DFT results

| Crystal | Space group | Method | Calculated maximum gap around the Fermi energy [eV] | Calculated E_LUMO − E_HOMO [eV] |
|---|---|---|---|---|
| gallium tin oxide Ga4SnO8 | C2/m | PBE0@PBE | 4.656 | 4.656 |